compound  case  functional  remark  result
a-InGaZnO4 (cooling rate 3 K/ps)  O atom (bonded to 1 In, 1 Ga and 1 Zn; 3.79 Å from the defect) at an O vacancy holding two H (charge +2; as one H on metal and a hydroxyl; the missing O was bonded to 1 In, 1 Ga and 1 Zn; nearest metals In at 2.0 Å, Ga at 2.0 Å, Zn at 2.5 Å, Zn at 2.9 Å and Ga at 2.9 Å)  r2SCAN meta-GGA  not checked against measurements; a learned potential made the glass; without the cell's charged background, about 0.2 eV higher per unit of positive charge; with the core hole its sign may differ  initial-state O 1s binding-energy shift (relative to its element's mean in the defect-free film) 0.27 eV; initial-state O 1s binding-energy shift (relative to the same atom without the defect) 0.23 eV
a-In–Ga–Zn–O with cation ratio In:Ga:Zn = 4:2:3  O atom (bonded to 3 In and 1 Zn; 2.76 Å from the defect) at interstitial H (charge -1; as a hydroxyl; nearest metals Zn at 2.5 Å, In at 2.5 Å, In at 2.5 Å, In at 2.7 Å and Zn at 2.9 Å)  r2SCAN meta-GGA  not checked against measurements; a learned potential made the glass; it may ionize in a larger cell; metals trap two of the electrons, and in HSE06 such forms are almost never as stable as charge +1; without the cell's charged background, about 0.2 eV higher per unit of positive charge; with the core hole its sign may differ  initial-state O 1s binding-energy shift (relative to its element's mean in the defect-free film) -0.33 eV; initial-state O 1s binding-energy shift (relative to the same atom without the defect) -0.10 eV
amorphous InGaO_x (In/Ga = 1/1)  O atom (bonded to 2 In and 1 Ga; 3.34 Å from the defect) at an O vacancy (charge 0; the missing O was bonded to 1 In and 2 Ga; nearest metals Ga at 1.4 Å, Ga at 1.6 Å, In at 2.6 Å, In at 3.8 Å and In at 3.9 Å)  r2SCAN meta-GGA  not checked against measurements; a learned potential made the glass; with the core hole its sign may differ  initial-state O 1s binding-energy shift (relative to its element's mean in the defect-free film) -0.48 eV; initial-state O 1s binding-energy shift (relative to the same atom without the defect) 0.07 eV
a-In–Ga–Zn–O with cation ratio In:Ga:Zn = 2:1:3  interstitial H (charge +1)  r2SCAN meta-GGA  not checked against measurements; a learned potential made the glass; without the cell's charged background, about 0.2 eV higher per unit of positive charge; with the core hole its sign may differ; some sites include a lasting rearrangement of the glass  initial-state O 1s binding-energy shift (averaged over the O other than a hydroxyl's within 4 Å of the defect, relative to the same atoms without it, mean over 8 sites) 0.08 eV; initial-state O 1s binding-energy shift (averaged over the O other than a hydroxyl's within 4 Å of the defect, relative to the same atoms without it, lowest of 8 sites) -0.03 eV; initial-state O 1s binding-energy shift (averaged over the O other than a hydroxyl's within 4 Å of the defect, relative to the same atoms without it, highest of 8 sites) 0.18 eV
a-In–Ga–Zn–O with cation ratio In:Ga:Zn = 1:1:4  O atom (bonded to 2 In, 1 Ga and 1 Zn; 2.78 Å from the defect) at interstitial H (charge -1; as H on metal; nearest metals Zn at 1.7 Å, In at 2.0 Å, Zn at 2.4 Å, Zn at 3.1 Å and Ga at 3.3 Å)  r2SCAN meta-GGA  not checked against measurements; a learned potential made the glass; usually not the lowest form at this charge; without the cell's charged background, about 0.2 eV higher per unit of positive charge; with the core hole its sign may differ  initial-state O 1s binding-energy shift (relative to its element's mean in the defect-free film) 0.28 eV; initial-state O 1s binding-energy shift (relative to the same atom without the defect) -0.23 eV
amorphous In-Zn oxide (In:Zn = 1:1)  O atom (bonded to 3 In and 1 Zn; 3.29 Å from the defect) at an O vacancy (charge +2; the missing O was bonded to 1 In and 3 Zn; nearest metals Zn at 2.3 Å, Zn at 2.3 Å, Zn at 2.5 Å, In at 2.5 Å and Zn at 3.0 Å)  r2SCAN meta-GGA  not checked against measurements; a learned potential made the glass; without the cell's charged background, about 0.2 eV higher per unit of positive charge; with the core hole its sign may differ  initial-state O 1s binding-energy shift (relative to its element's mean in the defect-free film) 0.46 eV; initial-state O 1s binding-energy shift (relative to the same atom without the defect) 0.29 eV
amorphous InGaO_x (In/Ga = 1/5)  O atom (bonded to 1 In and 2 Ga; 3.47 Å from the defect) at interstitial H (charge +1; as a hydroxyl; nearest metals Ga at 2.3 Å, Ga at 2.4 Å, Ga at 2.5 Å, Ga at 2.8 Å and Ga at 3.4 Å)  r2SCAN meta-GGA  not checked against measurements; a learned potential made the glass; includes a lasting rearrangement of the glass; without the cell's charged background, about 0.2 eV higher per unit of positive charge; with the core hole its sign may differ  initial-state O 1s binding-energy shift (relative to its element's mean in the defect-free film) -0.35 eV; initial-state O 1s binding-energy shift (relative to the same atom without the defect) 0.01 eV
a-In–Ga–Zn–O with cation ratio In:Ga:Zn = 1:1:2  O atom (bonded to 2 In and 1 Zn; 2.77 Å from the defect) at interstitial H (charge +1; as a hydroxyl; nearest metals In at 2.5 Å, Zn at 2.5 Å, In at 2.7 Å, In at 2.7 Å and Zn at 2.7 Å)  r2SCAN meta-GGA  not checked against measurements; a learned potential made the glass; without the cell's charged background, about 0.2 eV higher per unit of positive charge; with the core hole its sign may differ  initial-state O 1s binding-energy shift (relative to its element's mean in the defect-free film) -0.22 eV; initial-state O 1s binding-energy shift (relative to the same atom without the defect) 0.18 eV
Ga2O3 in the amorphous phase  O atom (bonded to 3 Ga; 2.76 Å from the defect) at an O vacancy holding two H (charge +2; as one H on metal and a hydroxyl; the missing O was bonded to 4 Ga; nearest metals Ga at 1.8 Å, Ga at 2.1 Å, Ga at 2.2 Å, Ga at 2.4 Å and Ga at 3.3 Å)  r2SCAN meta-GGA  not checked against measurements; a learned potential made the glass; without the cell's charged background, about 0.2 eV higher per unit of positive charge; with the core hole its sign may differ  initial-state O 1s binding-energy shift (relative to its element's mean in the defect-free film) 0.52 eV; initial-state O 1s binding-energy shift (relative to the same atom without the defect) 0.44 eV
amorphous In-Ga-Zn oxide (In:Ga:Zn = 1:2:1)  O atom (bonded to 1 In, 1 Ga and 1 Zn; 3.32 Å from the defect) at interstitial H (charge -1; as H on metal; nearest metals In at 1.8 Å, In at 2.6 Å, In at 3.2 Å, In at 3.4 Å and Ga at 3.4 Å)  r2SCAN meta-GGA  not checked against measurements; a learned potential made the glass; usually not the lowest form at this charge; without the cell's charged background, about 0.2 eV higher per unit of positive charge; with the core hole its sign may differ  initial-state O 1s binding-energy shift (relative to its element's mean in the defect-free film) -0.02 eV; initial-state O 1s binding-energy shift (relative to the same atom without the defect) -0.01 eV
a-In–Ga–Zn–O with cation ratio In:Ga:Zn = 10:1:1  O atom (bonded to 2 In and 1 Ga; 2.92 Å from the defect) at an O vacancy holding one H (charge +1; as H on metal; the missing O was bonded to 3 In; nearest metals In at 1.8 Å, In at 2.2 Å, In at 2.3 Å, In at 3.2 Å and In at 3.6 Å)  r2SCAN meta-GGA  not checked against measurements; a learned potential made the glass; without the cell's charged background, about 0.2 eV higher per unit of positive charge; with the core hole its sign may differ  initial-state O 1s binding-energy shift (relative to its element's mean in the defect-free film) 0.12 eV; initial-state O 1s binding-energy shift (relative to the same atom without the defect) 0.21 eV
amorphous Ga-Zn oxide (Ga:Zn = 5:1)  O atom (bonded to 2 Ga and 1 Zn; 3.58 Å from the defect) at interstitial H (charge -1; as H on metal; nearest metals Ga at 1.6 Å, Ga at 2.5 Å, Ga at 2.8 Å, Ga at 3.0 Å and Ga at 3.3 Å)  r2SCAN meta-GGA  not checked against measurements; a learned potential made the glass; usually not the lowest form at this charge; without the cell's charged background, about 0.2 eV higher per unit of positive charge; with the core hole its sign may differ  initial-state O 1s binding-energy shift (relative to its element's mean in the defect-free film) 0.53 eV; initial-state O 1s binding-energy shift (relative to the same atom without the defect) 0.15 eV